Simulation summary

[DFT (PBEsol)] Ge1 Ni1 Pt1 Si1 (space group P2₁), (100)-plane biaxial strain: +3%: lattice constant a = 4.759 Å, lattice constant b = 4.681 Å, lattice constant c = 5.170 Å, density = 10.41 g/cm³, mean distance to the nearest neighbour = 2.409 Å, shortest distance from Ge to its first shell of neighbours = 2.415 Å
[r2SCAN meta-GGA] ordered Hf₀.₃₇₅Zr₀.₆₂₅N (space group P3m1): lattice constant a = 3.166 Å, lattice constant c = 21.85 Å, density = 9.661 g/cm³, mean distance to the nearest neighbour = 2.274 Å
[DFT (PBEsol)] WC-type NbN (space group P-6m2): lattice constant a = 2.935 Å, lattice constant c = 2.857 Å, density = 8.331 g/cm³, mean distance to the nearest neighbour = 2.216 Å; vs measured: a = 2.95 Å (WC type, Nb-rich limit of homogeneity range); NbN (B1 (NaCl), Fm-3m): density 8.43 g/cm³
[DFT (PBE)] Fe4 Ni1 (space group R3̄m): lattice constant a = 2.531 Å, lattice constant c = 31.72 Å, density = 7.988 g/cm³, mean distance to the nearest neighbour = 2.524 Å, shortest distance from Ni to its first shell of neighbours = 2.520 Å, longest distance from Ni to its first shell of neighbours = 2.531 Å
[DFT (PBEsol)] ordered Sn₁.₅Ge₀.₅C (space group P3m1), (0001)-plane biaxial strain: -3.6%: lattice constant a = 3.614 Å, lattice constant c = 20.36 Å, density = 6.527 g/cm³, mean distance to the nearest neighbour = 2.271 Å, shortest distance from C to its first shell of neighbours = 2.179 Å, longest distance from C to its first shell of neighbours = 2.250 Å
[DFT (PBEsol)] Cr1 Mo1 Si2 (space group P2₁): lattice constant a = 4.701 Å, lattice constant b = 4.722 Å, lattice constant c = 4.706 Å, density = 6.490 g/cm³, mean distance to the nearest neighbour = 2.363 Å, β of the conventional cell = 90.75 °
[rev-vdW-DF2] ordered PbS₀.₂₅Se₀.₇₅ (space group Pm), at 6 GPa: lattice constant a = 4.075 Å, lattice constant b = 4.352 Å, lattice constant c = 11.29 Å, density = 9.104 g/cm³, mean distance to the nearest neighbour = 2.785 Å, mean distance from the Pb site to its 3 nearest neighbours = 2.916 Å
[DFT (PBE)] Li4 O6 Sb1 Ta1 (space group C2): lattice constant a = 5.473 Å, lattice constant b = 9.709 Å, lattice constant c = 5.219 Å, density = 5.379 g/cm³, mean distance to the nearest neighbour = 2.071 Å, β of the conventional cell = 108.3 °
[DFT (PBE)] Br2 Ca1 I1 Rb1 (space group Pmma), uniaxially strained by -1.2% along [001]: lattice constant a = 8.513 Å, lattice constant b = 5.711 Å, lattice constant c = 8.392 Å, density = 3.356 g/cm³, mean distance to the nearest neighbour = 3.078 Å, shortest distance from Rb to its first shell of neighbours = 3.687 Å
[DFT (PBE)] cassiterite (SnO₂), (001)-plane biaxial strain: -1%: lattice constant a = 4.784 Å, lattice constant c = 3.266 Å, density = 6.698 g/cm³, mean distance to the nearest neighbour = 2.074 Å, shortest distance from Sn to its first shell of neighbours = 2.074 Å, longest distance from Sn to its first shell of neighbours = 2.093 Å; vs measured: unstrained SnO2 (P42/mnm): density 7 g/cm³ (288 to 298 K); unstrained SnO2 (tetragonal, P42/mnm): a = 4.737, c = 3.185 Å
[DFT (PBE)] As6 Ga7 P1 (space group R3m), (0001)-plane biaxial strain: -2.4%: lattice constant a = 3.943 Å, lattice constant c = 69.98 Å, density = 5.121 g/cm³, mean distance to the nearest neighbour = 2.430 Å, shortest distance from Ga to its first shell of neighbours = 2.385 Å, longest distance from Ga to its first shell of neighbours = 2.486 Å
[DFT (PBE)] Al5 As4 Ga1 Sb2 (space group P1), (100)-plane biaxial strain: +2%: lattice constant a = 7.201 Å, lattice constant b = 7.368 Å, lattice constant c = 7.369 Å, density = 3.918 g/cm³, mean distance to the nearest neighbour = 2.533 Å, shortest distance from As to its first shell of neighbours = 2.500 Å
[DFT (PBEsol)] MgZnSiO4 (space group Imma): lattice constant a = 5.629 Å, lattice constant b = 5.759 Å, lattice constant c = 8.518 Å, density = 4.372 g/cm³, mean distance to the nearest neighbour = 1.854 Å, shortest distance from Zn to its first shell of neighbours = 2.031 Å
[r²SCAN+rVV10] N2 Si1 Zn1 (space group P6̄m2), at 3 GPa: lattice constant a = 3.144 Å, lattice constant c = 5.273 Å, density = 4.468 g/cm³, mean distance to the nearest neighbour = 1.815 Å, shortest distance from Si to its first shell of neighbours = 1.815 Å, longest distance from Si to its first shell of neighbours = 1.815 Å
[DFT (PBE)] ordered Ga₀.₇₅Al₀.₂₅P (space group Pmm2), uniaxially strained by -3% along [001]: lattice constant a = 3.932 Å, lattice constant b = 7.861 Å, lattice constant c = 5.336 Å, density = 3.625 g/cm³, mean distance to the nearest neighbour = 2.373 Å, shortest distance from Al to its first shell of neighbours = 2.370 Å
[r2SCAN meta-GGA] N5 Ta2 W3 (space group Cm), (010)-plane biaxial strain: -1.5%: lattice constant a = 12.39 Å, lattice constant b = 2.925 Å, lattice constant c = 5.700 Å, density = 15.91 g/cm³, mean distance to the nearest neighbour = 2.171 Å, shortest distance from Ta to its first shell of neighbours = 2.163 Å